Computed values

When a substrate-free ZrO2 film 8 cation layers thick, cut parallel to the (-101) plane of the monoclinic P21/c crystal (with 3 × (O added as a peroxide) on each face per 35 Å² cell) is calculated with r2SCAN+rVV10 (remark: not checked against measurements), the spacing between cation layers 1 and 2 (counted from the surface, mean of both faces) is 2.066 Å, the spacing between cation layers 2 and 3 (counted from the surface, mean of both faces) is 2.000 Å, the spacing between cation layers 3 and 4 (counted from the surface, mean of both faces) is 1.989 Å and the spacing between cation layers 4 and 5 (counted from the surface, mean of both faces) is 1.993 Å.

We ran r2SCAN+rVV10 on a substrate-free Hf0.5Zr0.5O2 film 6 cation layers thick, cut parallel to the (001) plane of the monoclinic P21/c crystal (Hf and Zr in alternate planes, with 2 HF taken up on each face per 27 Å² cell) (remark: not checked against measurements; sensitive to the arrangement of H) and found that its spacing between cation layers 1 and 2 (counted from the face with the higher vacuum level) is 2.623 Å, its spacing between cation layers 2 and 3 (counted from the face with the higher vacuum level) is 2.607 Å, its spacing between cation layers 3 and 4 (counted from the face with the higher vacuum level) is 2.611 Å, its spacing between cation layers 4 and 5 (counted from the face with the higher vacuum level) is 2.611 Å and its spacing between cation layers 5 and 6 (counted from the face with the higher vacuum level) is 2.642 Å.

When a slab model of the antipolar orthorhombic Pbca HfO2 (100) surface (free-standing, 7 cation layers) (indexed on a 10.0 × 5.2 × 5.0 Å cell, bare) is calculated with r2SCAN+rVV10 (remark: not checked against measurements), the spacing between cation layers 1 and 2 (counted from the face with the higher vacuum level) is 2.247 Å, the spacing between cation layers 2 and 3 (counted from the face with the higher vacuum level) is 2.692 Å, the spacing between cation layers 3 and 4 (counted from the face with the higher vacuum level) is 2.297 Å, the spacing between cation layers 4 and 5 (counted from the face with the higher vacuum level) is 2.688 Å, the spacing between cation layers 5 and 6 (counted from the face with the higher vacuum level) is 2.276 Å and the spacing between cation layers 6 and 7 (counted from the face with the higher vacuum level) is 2.824 Å.